CaTiO3 (perovskite, 8 f.u. cell, 1 Nb in place of Ti, 1 N in place of O), lowest-energy configuration found, zero stress, space group P1, pseudocubic axes with a ≤ b ≤ c by LDA (remark: the same calculation in r2SCAN+rVV10 missed its lab check; functionals disagree on how polar it is; the cell is polar, so this may be a frozen ferroelectric's response) → soft-mode wavenumber along a 112 cm⁻¹, frequency of the b-polarised soft phonon 75 cm⁻¹, polar soft-mode frequency ω_SM along c 81 cm⁻¹, relative weight of the soft mode in the phonon part of the permittivity (E ∥ a) 0.10, soft-mode fraction of the ionic dielectric tensor component ε_ion,bb 0.41, soft-mode fraction of the ionic dielectric constant along c 0.17
e + Pb(OH) → Pb+ + OH- + e (ion-pair production, gas phase) by PBE0-D3(BJ)//ωB97X-D3(BJ) (remark: not checked against measurements) → thermodynamic threshold (T = 0 K) 8.22 eV
amorphous SiO2 with 4.1×10¹⁴ OH/cm², reaction O-H* + MoCl5 → O-MoCl4* + HCl at a full inhibitor layer of 1,3-diisopropylimidazol-2-ylidene (bound by IiPr + H* → C9H17N2*; 0.7 per nm²), 1.45 nm² periodic slab model by HSE06-D3(BJ)//r²SCAN+rVV10 (remark: not checked against measurements; an unconfirmed saddle; one patch of a glass that a learned potential made; the slab has a lower form) → transition-state level, with the zero of energy at the separated reactants -0.34 eV, activation barrier from the adsorbed state 1.99 eV, increase in TS energy caused by the inhibitor, relative to the uninhibited surface, each at its best site 0.17 eV
beta-silicon nitride (P6_3/m, hexagonal), Cr_Si center, charge 0, spin 1, about Cs symmetry, nucleus: N with 2 Si at 1.73 Å and 1 Cr at 1.83 Å, 1.83 Å from the atom with the most spin by PBEsol on HSE06 geometries → isotropic ¹⁴N hfcc -4.84 MHz, ¹⁴N anisotropic hyperfine constant b (A∥ = a + 2b) -0.52 MHz, ¹⁴N NQCC -1.29 MHz, site spin magnetisation (Voronoi-cell integration) 0.033 electrons
amorphous Al2O3 with an amorphous ZrO2 overlayer, O atom (bonded to 4 Zr at 2.08 to 2.73 Å; 1.8 Å into the amorphous ZrO2 from the interface) in a stack by HSE06 ΔSCF (remark: atoms' shifts narrowly missed their lab check; one small model of the interface) → core-level shift (CLS) of O 1s from its mean binding energy at interior sites of the amorphous ZrO2 -0.54 eV
HfN (Fm-3m), interstitial Na by r2SCAN → q_Bader(Na) 0.73 e, local magnetic moment on Na 0.0 μ_B, relaxation volume 16.6 Å³, d_min(Na-N) 2.05 Å, d_min(Na-Hf) 2.31 Å
isolated neutral N–Pt atom pair, lowest-lying state found, rV(r)/(Z_1Z_2) in atomic units by scalar-relativistic r²SCAN (remark: not checked against measurements) → Coulomb screening factor for atoms 0.2 Å apart 0.218, Coulomb screening factor for atoms 0.25 Å apart 0.168, Coulomb screening factor for atoms 0.3 Å apart 0.131, Coulomb screening factor for atoms 0.35 Å apart 0.102, Coulomb screening factor for atoms 0.4 Å apart 0.0811, Coulomb screening factor for atoms 0.45 Å apart 0.0652
Mo (110), bare, reaction [C4H7O]* + Mo(PhEt)2 → [C4H7O]Mo(PhEt)* + PhEt (Mo(PhEt)2 = bis(ethylbenzene)molybdenum) at a full inhibitor layer of butanal (bound by butanal → C4H7O* + ½ H2; 5.9 per nm²), less one molecule per cell,, 1.54 nm² supercell, gas pressure 10 Pa by transition-state theory on rev-vdW-DF2//r²SCAN+rVV10 (remark: not checked against measurements; from a constrained structure, not a true saddle; the true top may be higher; with estimated vibrations) → common logarithm of the net per-site reaction rate in s⁻¹ at 150 °C, competition from other reactions ignored -33.9, common logarithm of the net per-site reaction rate in s⁻¹ at 250 °C, competition from other reactions ignored -27.9, common logarithm of the net per-site reaction rate in s⁻¹ at 350 °C, competition from other reactions ignored -23.7